crystal, space group, theory, spectral bandwidth of optical hyperbolicity [eV], C* (CIE L*C*h), lightness in CIE L*a*b* colour space, red–green coordinate a*, "b* color value (+ yellow, − blue)", plasma energy (minimum over polarisation directions) [eV]
BaW2P2, #139, r2SCAN, 0.00, 3, 72, 0.00, -3, 1.18
Mg2Ir5GaB2, #127, r2SCAN, 0.00, 2, 72, 2, -1, 3.98
CsRh2Si2, #139, r2SCAN+rVV10, 0.00, 5, 69, -3, 3, 1.85
Mg6PtAl2, #189, r2SCAN, 0.00, 1, 91, 0.00, 0.00, 4.62
MgWB4, #71, r2SCAN, 0.00, 7, 73, 3, 7, 3.22
Li2Cd2In, #166, r2SCAN, 0.00, 2, 84, 1, -2, 5.01
paolovite (Pd2Sn), -, r2SCAN, 0.00, 7, 77, 4, 6, 4.48
LiMgAgSn, #216, r2SCAN, 0.00, 9, 84, -1, -9, 4.37
ThIrGa, #189, r2SCAN, 0.00, 5, 75, 4, -2, 3.00
NaCaAl4, F-43m, r2SCAN, 0.00, 9, 82, 8, 4, 6.48
ZrAs2, #62, r2SCAN+rVV10, 0.00, 1, 76, 0.00, -1, 1.20
ordered Mg0.75Hg0.25, #139, r2SCAN, 0.00, 1, 94, 0.00, 0.00, 7.91